Simulation summary

We ran DFT-r2SCAN on hexagonal Pt3Sb (P63/mmc, #194) and found that its calculated band-gap energy is 0.0 eV. We ran r²SCAN+SOC on TiWRhAl3 (Amm2) (remark: doubtful: it includes the strain energy of another functional's geometry) and found that its formation energy from the elements is -0.5 eV atom⁻¹. When rhombohedral BiSb3SeTe5 (R3m, #160) is calculated with HSE06+D3(BJ), the calculated band-gap energy is 0.4 eV. We ran r²SCAN+D3(BJ)-ATM on orthorhombic Li2PdF3Cl (Amm2, #38) (remark: doubtful) and found that its average ε∞ is 3.340 and its n∞ (orientational average) is 1.827. We ran OFR2 on CrB-type niobium monoboride (biaxially strained by +1.6% in the (001) plane) and found that its density of states within about 0.2 eV of the Fermi energy is 0.247 states/eV per atom, its average vF is 5.833 10⁵ m/s, its E(ε) − E(0) is 9.903 meV/atom and its ⟨σ∥⟩ (tension positive) is 8.700 GPa. When orthorhombic lanthanum gallium oxide (Pnma, #62) is calculated with DFT-HSE06, the calculated direct band gap is 5.609 eV. As measured, it has a band gap of 4.4 eV (orthorhombic perovskite). When MgHgO2 (R-3m) is calculated with DFT (LDA), the lowest zone-center optical phonon frequency (negative if imaginary) is 136.8 cm^-1. When cubic magnesia (MgO) (F-43m, #216) is calculated with DFT-HSE06, the calculated band-gap energy is 5.3 eV. In the lab, MgO (Fm-3m) shows a band gap of 7.83 eV.